Simulation summary

compound	system	functional	remark	thermodynamic energy threshold E<sub>thr</sub> at 0 K [eV]
gas-phase ion-pair formation e⁻ + SiHEt3 → SiEt3⁺ + H⁻ + e⁻	-	ωB97M-V//ωB97X-D3(BJ)	not checked against measurements	9.13
dissociative electron attachment to gas-phase IrHF<sub>2</sub> yielding F⁻ and IrHF	-	ωB97M-V//ωB97X-D3(BJ)	not checked against measurements; a ground state's spin is unsure	1.36
electron-induced heterolytic cleavage WSF<sub>4</sub> → WF<sub>4</sub>⁺ + S⁻ in the gas phase	-	CCSD(T)//ωB97X-D3(BJ)	not checked against measurements	11.93
the gas-phase dissociative electron attachment e⁻ + nHexNH2 → NH2CH2CH2CH2CH2⁻ + C2H5	parent molecule: hexylamine	PBE0-D3(BJ)//ωB97X-D3(BJ)	not checked against measurements	3.47
the gas-phase dissociative ionization e⁻ + TaCl5(AsH3) → TaCl5⁺ + AsH3 + 2 e⁻	-	ωB97M-V//ωB97X-D3(BJ)	not checked against measurements	10.76
the gas-phase dissociative ionization e⁻ + CH2NH2 → NH2⁺ + CH2 + 2 e⁻	parent molecule: aminomethyl radical	ωB97M-V//ωB97X-D3(BJ)	not checked against measurements	15.51
the gas-phase ion-pair formation e⁻ + SbCl2(OMe) → SbCl(OMe)⁺ + Cl⁻ + e⁻	-	CCSD(T)//ωB97X-D3(BJ)	not checked against measurements	7.60
dissociative electron attachment to gas-phase PH<sub>2</sub>(SH) yielding H⁻ and PH(SH)	-	r2SCAN-D4//ωB97X-D3(BJ)	not checked against measurements	2.35
the gas-phase dissociative ionization e⁻ + Sb(NH2)3 → Sb(NH2)2 + NH2⁺ + 2 e⁻	-	PBE0-D3(BJ)//ωB97X-D3(BJ)	not checked against measurements	13.91
gas-phase dissociative ionization e⁻ + Nb(NtBu)(NEt2)2 → Nb(NtBu)(NEt2) + NEt2⁺ (rearranged) + 2 e⁻	-	PBE0-D3(BJ)//ωB97X-D3(BJ)	not checked against measurements; a ground state's spin is unsure	8.94
dissociative electron attachment to gas-phase SiOCl(OH) yielding O⁻ and SiCl(OH)	-	B2GP-PLYP-D3(BJ)//ωB97X-D3(BJ)	not checked against measurements	4.16
gas-phase dissociative ionization e⁻ + ScEtCl2 → ScEtCl⁺ (rearranged) + Cl + 2 e⁻	-	B2GP-PLYP-D3(BJ)//ωB97X-D3(BJ)	not checked against measurements	11.58
the gas-phase ion-pair formation e⁻ + AlMe2(SiH3) → AlMe(SiH3)⁺ + CH3⁻ + e⁻	-	CCSD(T)//ωB97X-D3(BJ)	not checked against measurements	9.61
gas-phase dissociative ionization e⁻ + ZnMe(nPr) → Zn(nPr) + CH3⁺ + 2 e⁻	-	CCSD(T)//ωB97X-D3(BJ)	not checked against measurements	12.96
electron-induced heterolytic cleavage RuH(CO) → Ru(CO)⁺ + H⁻ in the gas phase	-	PBE0-D3(BJ)//ωB97X-D3(BJ)	not checked against measurements	9.71
electron-impact cracking of AlCl3(C2H4) gas to AlCl2(C2H4)⁺ + Cl + 2e⁻	-	r2SCAN-D4//ωB97X-D3(BJ)	not checked against measurements	11.60
gas-phase dissociative ionization e⁻ + InMe(NMe3) → InMe⁺ + NMe3 + 2 e⁻	-	B2GP-PLYP-D3(BJ)//ωB97X-D3(BJ)	not checked against measurements	7.84
gas-phase ion-pair formation e⁻ + InBr3(SMe2) → InBr3⁻ + Me2S⁺ + e⁻	-	ωB97M-V//ωB97X-D3(BJ)	not checked against measurements	7.22
gas-phase dissociative electron attachment e⁻ + AlH(NEt2) → AlH⁻ + NEt2	-	B2GP-PLYP-D3(BJ)//ωB97X-D3(BJ)	not checked against measurements	2.38
electron-induced heterolytic cleavage AlBrI<sub>2</sub> → AlI<sub>2</sub>⁺ + Br⁻ in the gas phase	-	B2GP-PLYP-D3(BJ)//ωB97X-D3(BJ)	not checked against measurements	7.95
the gas-phase dissociative ionization e⁻ + TeBr3 → TeBr2 + Br⁺ + 2 e⁻	-	PBE0-D3(BJ)//ωB97X-D3(BJ)	not checked against measurements	13.05
gas-phase ion-pair formation e⁻ + Zn(allyl)Me → ZnMe⁺ + allyl⁻ + e⁻	-	CCSD(T)//ωB97X-D3(BJ)	not checked against measurements	9.37
electron-induced heterolytic cleavage IrO<sub>2</sub>I<sub>2</sub> → IrOI<sub>2</sub>⁺ + O⁻ in the gas phase	-	PBE0-D3(BJ)//ωB97X-D3(BJ)	not checked against measurements; a ground state's spin is unsure	10.81
gas-phase dissociative electron attachment e⁻ + Ta(CH2Ph)Cl4 → TaCl4⁻ + CH2Ph	-	ωB97M-V//ωB97X-D3(BJ)	not checked against measurements; a ground state's spin is unsure	0.06